First-principles data

## V2Al in Fmmm
HSEsol results
longitudinal wave velocity of the polycrystalline aggregate: 7.410 km/s
polycrystalline transverse sound velocity: 3.947 km/s
Debye temperature from elastic constants: 553.2 K

## Ca3Hg2As4 in C2/m
DFT-r2SCAN results
⟨dNN⟩ (Hg site, 4-fold coordination): 2.760 Å

## TiHfCd2O6 in R3, uniaxial strain ∥ [0001]: -1.5%
N12 results
remark: doubtful
conduction-band effective mass: 1.88 m_e

## CaHfO3 (calcium hafnate) in P63/mmc
DFT-PBEsol results
hole effective mass mh* harmonically averaged over directions: 1.580 m_e

## Sn2ZrS3Se3 in Cm
AK13 results
conduction-band effective mass: 1.12 m_e

## ordered Ba0.25Ca0.75O in Pm-3m, lattice parameters set to SrCa3O4 values
DD-r2SCANH results
calculated direct band gap: 4.504 eV

## WTiTe4 in Cm
r2SCAN+SOC results
near-Fermi-level density of states (DOS, window half-width ≈ 0.2 eV): 0.614 states/eV per atom

## PtFeGe2O6 in Cmmm
DFT-r2SCAN results
magnetic moment: 0.00 μ_B/atom